Calculated properties

crystal & case & method & remark & result \\
\hline
hydroxylated m-HfO$_{2}$(001) at a bridging OH coverage of 7.6 nm⁻² & C atom (bonded to 3 H and N; one of 2 alike) of intact adsorbed HNMe2, coverage 0.95 per nm² & r2SCAN ΔSCF on r2SCAN+rVV10 geometries & its lab check passed, but had no case like this & core-level C 1s binding energy (from the vacuum level of the adsorbate-free surface, calibrated to one measured line) 290.60 eV \\
α-cristobalite SiO$_{2}$(101) slab with single (Q3) silanols at a coverage of 4.9 nm⁻² & C atom (in C4H13N2O3Si; bonded to 3 H and N; one of 3 alike) of the adsorbed product of the step O-SiH(NMe2)2* + O3 → O-SiH(NMe2)(NMeCH2-OOOH)* (earlier: SiH(NMe2)3 binds at O-H and loses NMe2 as HNMe2), coverage 0.61 per nm² & HSE06 ΔSCF on r2SCAN+rVV10 geometries & its lab check passed, but had no case like this; the product may have lower forms & core-level C 1s binding energy (from the vacuum level of the adsorbate-free surface, calibrated to one measured line) 291.42 eV \\
clean (001)-oriented monoclinic ZrO$_{2}$ surface & C atom (in C5H7O2; bonded to 3 H and C; one of 2 alike) of reacted acetylacetone (enol) (split into C5H7O2 (on Zr) and H (on O)), coverage 0.93 per nm² & r2SCAN ΔSCF on r2SCAN+rVV10 geometries & its lab check passed, but had no case like this; the surface is metastable, as it has a lower form; other products may be lower & core-level C 1s binding energy (from the vacuum level of the adsorbate-free surface, calibrated to one measured line) 290.80 eV \\
hydroxylated (0001) surface of wurtzite ZnO with 5.6 bridging OH groups per nm² & C atom (in C4H12InN2; bonded to 3 H and N; C-N 1.44 Å; one of 2 alike) of the adsorbed product of the step O-H* + In(NMe2)3 → O-In(NMe2)2* + HNMe2, coverage 0.92 per nm² & r2SCAN ΔSCF on r2SCAN+rVV10 geometries & its lab check passed, but had no case like this; the slab has an unscreened polarization field; the slab's own field lowers the top's lines by roughly 0.2 eV against the substrate's; the product may have lower forms & core-level C 1s binding energy (from the vacuum level of the adsorbate-free surface, calibrated to one measured line) 288.42 eV \\
bare Pd(111) & C atom (bonded to O and 2 C, and to Pd of the surface; C-O 1.34 Å, C-C 1.43 to 1.49 Å, C-surface Pd 2.23 Å) of intact adsorbed acetylacetone (enol), coverage 0.95 per nm² & PBEsol ΔSCF on r2SCAN+rVV10 geometries & its lab check passed, but had no case like this & core-level C 1s binding energy (from the Fermi level, calibrated to one measured line) 285.88 eV \\
bare Ge(100), with buckled dimers (p(2×2)) & C atom (in C4H13N2Si; bonded to 3 H and N; one of 4 alike) of the adsorbed product of the step SiH(NMe2)3 → SiH(NMe2)2* + NMe2*, coverage 0.78 per nm² & r2SCAN ΔSCF on r2SCAN+rVV10 geometries & its lab check passed, but had no case like this; the product may have lower forms & core-level C 1s binding energy (from the vacuum level of the adsorbate-free surface, calibrated to one measured line) 290.79 eV \\
bare Cu2O(111) & C atom (in C2F3O2; bonded to 2 O and C) of reacted CF3COOH (split into C2F3O2 (on Cu) and H (on O)), coverage 0.81 per nm² & PBEsol ΔSCF on r2SCAN+rVV10 geometries & its lab check passed, but had no case like this; another termination may be more stable; the surface is metastable, as it has a lower form; includes a rearrangement of the slab; other products may be lower; less sure, as electrons probably drifted into a level that the hole pulls down & core-level C 1s binding energy (from the vacuum level of the adsorbate-free surface, calibrated to one measured line) 292.94 eV \\
clean Cu(111) surface & C atom (in C2H5N; bonded to 2 H and N) of the adsorbed product of the step NMe2* → MeN=CH2* + H* (earlier: NMe2 is adsorbed alone), coverage 1.14 per nm² & RPBE ΔSCF on r2SCAN+rVV10 geometries & its lab check passed, but had no case like this; the product may have lower forms & core-level C 1s binding energy (from the Fermi level, calibrated to one measured line) 284.89 eV \\